Computed values

With r2SCAN, we obtain for Pt_Li in LiLa₂FeO₆ (R-3, No. 148) (1 in 4) (remark: not the ground state; doubtful) a ΔE_sub of 2.77 eV.

With TM, we obtain for Ru_Ir (next to 6 Ir, 4 Mg and 4 Zr) in MgZr₂Ir₃ (P4/mmm, No. 123) (1 in 12) (remark: doubtful: it includes the strain energy of another functional's geometry) a ΔE_sub of 0.29 eV.

With BEEF-vdW, we obtain for a two-dimensional crystal of MnAsS₄ a density of states within about 0.4 eV of the Fermi energy of 0.249 states/eV per atom, a spin polarization near E_F of -26.28 % and a largest single-site spin moment (m_max) of 2.527 Bohr magnetons.

With HISS, we obtain for Al_Sn in NiSn₄ (P4/nbm, No. 125) (6.25% Al) (remark: doubtful: this method may have relaxed the cell to another structure than the given one) a density of states within about 0.4 eV of the Fermi energy of 0.328 states/eV per atom.

With PET-OMat-S (machine-learned potential), we obtain for V_Au⁰ (next to 7 Au, 1 Ba and 6 Pd) in BaPd₅Au₇ (C2, No. 5) (26-atom cell, from the pure elements) a defect formation enthalpy ΔH_f of 0.90 eV.

Calculations on a (001) film of Ni3GeSi2 (about 8 Å thick ({101} on the underlying tetragonal axes)) with HSE06 yield a density of states within about 0.2 eV of the Fermi energy of 0.310 states/eV per atom.

Calculations on Hg substituting for Al (site 2 of 3) in La2PtCu3Al4 (C222) (1 in 12) with PBEsol yield a ΔE_sub of 0.49 eV.

Calculations on a (0001) thin film of AcAt₃ (about 12 Å thick, with Cl for the outermost At) with r2SCAN yield an E_vac − E_VBM of 5.11 eV.

Calculations on B substituting for Ge (4-fold site) in Ti4Pt3NiGe4 (P-4m2) (25% B) with HSE06 (remark: doubtful: this method may have relaxed the cell to another structure than the given one) yield a calculated widest DOS gap near the Fermi level E_F of 0.653 eV.

Calculations on a two-dimensional crystal of BiIn₃Sb₂Te₉ (Cm, No. 8) (1 layer) with rVV10 yield a formation energy per atom of -0.10 eV/atom.

Calculations on Zn₄CuAg₃ (R-3m, No. 166) with LDA yield a cell volume per atom of 14.3 A^3/atom.

With HSE06, we obtain for Ti substituting for Sn in chalcopyrite CdSnP2 (I-42d) (1 in 8) a ΔE_sub of -0.86 eV.